* Au$_{2}$ClBr (I4$_{1}$md, tetragonal), under biaxial strain of -1.2% in the (001) plane: PBE+D3(BJ) calculated min. direct gap 2.040 eV
* GaAlB2N4 (Cm): PBEsol (remark: without LO-TO splitting) top zone-centre optical mode 1016 1/cm
* ScAlN$_{2}$ (R-3m, rhombohedral), under biaxial strain of +2% in the (0001) plane: PBE hole eff. mass (directional harmonic avg.) 0.452 mₑ, ΔE vs. the undeformed cell 12.86 meV/atom, average in-plane stress (tensile positive) 9.858 GPa
* Hf4Zr4C3N5 (Cm): PET-MAD-S 1.6 (machine-learned potential) bulk modulus 209 GPa
* ScYAl4N6 (Cm): PET-OMat-S (machine-learned potential) bulk modulus 167 GPa
* γ-HMnO2 (P21/c): r²SCAN magnetic moment 0.00 μB/atom
* MnCl2 (C2/m), -1% biaxial strain in the (001) plane: LDA highest spin magnetic moment among all atomic sites 4.682 μB, ΔE vs. the undeformed cell 1.091 meV/atom, average in-plane stress (tensile positive) -0.862 GPa
* cubic Ag2O (Pn-3m), +1.6% biaxial strain in the (001) plane: MACE-MPA-0+D3(BJ) (machine-learned potential) ΔE vs. the undeformed cell 0.140 meV/atom, average in-plane stress (tensile positive) 0.073 GPa
* Mo$_{2}$GeSi$_{3}$ (Aem2, orthorhombic): PBE D(E) averaged from about 0.4 eV below to about 0.4 eV above E$_{F}$ 0.153 states/eV per atom
* Zn$_{3}$InGaO$_{6}$ (R3m, rhombohedral): PBEsol hole eff. mass (directional harmonic avg.) 0.909 mₑ
* LaScO$_{3}$ (lanthanum scandium oxide) (P6$_{3}$/mmc, hexagonal), +3% uniaxial deformation along [0001]: PBEsol low-frequency dielectric constant 20.0; vs experiment: unstrained LaScO3 (Pnma): static permittivity 30 (298 K)
* wurtzite aluminium antimonide (P6$_{3}$mc, hexagonal): GW (G0W0 from PBE) calculated min. direct gap 1.536 eV; vs experiment: AlSb (F-43m): smallest direct gap 2.22 eV (single crystal, 300 K, p-type, electroreflectance)
* B2 VRu (Pm-3m), +2% biaxial strain in the (001) plane: SevenNet-l3i5 (machine-learned potential) ΔE vs. the undeformed cell 8.733 meV/atom, average in-plane stress (tensile positive) 5.181 GPa
* Ga$_{3}$AlO$_{6}$ (Cm, monoclinic), +0.75% uniaxial deformation along [001]: PBE ΔE vs. the undeformed cell 0.414 meV/atom, σ (uniaxial, tension positive) 1.728 GPa
* HTaO$_{3}$ (R-3c, rhombohedral), pressure: 4 GPa: LDA calculated band gap E$_{g}$ 2.37 eV; vs experiment: HTaO3 (phase not stated): optical gap 4.7 eV (powder, described as N-doped, UV-vis diffuse reflectance)
* MoWAl$_{2}$N$_{4}$ (P3m1, trigonal): PBEsol lattice parameter along the a axis 2.977 angstrom, c lattice constant 23.00 angstrom, crystallographic density D$_{x}$ 7.334 g/cm^3, average distance from each atom to its closest neighbor 1.898 angstrom
* Cu$_{2}$CdSnO$_{4}$ (P312, trigonal), under biaxial strain of +1% in the (10-10) plane: PBEsol D(E) averaged from about 0.4 eV below to about 0.4 eV above E$_{F}$ 0.176 states/eV per atom, ΔE vs. the undeformed cell 2.002 meV/atom, average in-plane stress (tensile positive) 2.329 GPa
* LaLuO$_{3}$ (lanthanum lutetium oxide) (P3m1, trigonal), uniaxial ε_[11-20] = +1.5%, ε$_{⊥}$ = 0: PBE ΔE vs. the undeformed cell 1.861 meV/atom, σ (uniaxial, tension positive) 2.962 GPa
* HfGe$_{2}$SiO$_{8}$ (Pm, monoclinic), fixed HfTi$_{2}$SiO$_{8}$ cell: vdW-DF2 calculated band gap E$_{g}$ 0.64 eV
* CuCl$_{2}$ (copper dichloride), sheet: HSEsol highest spin magnetic moment among all atomic sites 0.603 μB
* HfSnZr2Te8, sheet: PBE lattice parameter along the a axis 8.113 angstrom, b-axis lattice constant 14.07 angstrom, average distance from each atom to its closest neighbor 2.914 angstrom, separation of the outermost nuclei along the surface normal 3.554 angstrom
* SrCaNi$_{5}$Zn$_{5}$ (Cmm2, orthorhombic), +1.5% uniaxial deformation along [100]: MACE-MPA-0 (machine-learned potential) ΔE vs. the undeformed cell 0.968 meV/atom, σ (uniaxial, tension positive) 1.275 GPa
* CsCl-type ruthenium monosilicide (Pm-3m, cubic): SevenNet-l3i5 (machine-learned potential) cell volume per atom 12.7 Å³/atom
* omega-Ta (P6/mmm): PET-OMat-S (machine-learned potential) (remark: without LO-TO splitting) top zone-centre optical mode 144 1/cm
* W$_{5}$Ge$_{4}$Si$_{6}$ (Cm, monoclinic), +2% biaxial strain in (001), no Poisson relaxation: PBEsol D(E) averaged from about 0.4 eV below to about 0.4 eV above E$_{F}$ 0.196 states/eV per atom, average in-plane stress (tensile positive) 9.733 GPa
* cobalt(II) aluminate spinel, under biaxial strain of +2.4% in the (001) plane: PET-OMat-S (machine-learned potential) lowest ω$_{opt}$(Γ) (< 0 if imaginary) 175.6 1/cm
* Ca$_{2}$Hg$_{3}$Sn (R-3m, rhombohedral): SevenNet-0 (machine-learned potential) elastic stiffness constant C$_{44}$ 6.93 GPa
* AsSbCl3I3 (P3): MACE-MPA-0+D3(BJ) (machine-learned potential) cell volume per atom 36.0 Å³/atom
* Cd$_{2}$ZnS$_{3}$ (P3m1, trigonal): PBE0@PBE calculated min. direct gap 2.966 eV
* Ge$_{5}$SiN$_{8}$ (I-4, tetragonal): r²SCAN (remark: doubtful: it includes the strain energy of another functional's geometry) heat of formation -0.30 eV/atom
* W$_{3}$MoSe$_{2}$Te$_{6}$ (Pm, monoclinic): r2SCAN+D3(BJ) heat of formation -0.23 eV/atom
* Ru$_{7}$Co (Pmmm, orthorhombic): PBEsol D(E) averaged from about 0.2 eV below to about 0.2 eV above E$_{F}$ 1.176 states/eV per atom, spin polarization P close to the Fermi level -6.87 %, highest spin magnetic moment among all atomic sites 1.238 μB